binary-encounter-Bethe (BEB) theory on G0W0 levels//ωB97X-D3(BJ) run on gaseous Mg(OAc)2, name: bis(acetato)magnesium (remark: not checked against measurements) finished: total electron-impact ionization cross section at 100 eV = 17.3 Å², total electron-impact ionization cross section at 200 eV = 14.4 Å², total electron-impact ionization cross section at 500 eV = 8.80 Å², total electron-impact ionization cross section at 1000 eV = 5.42 Å²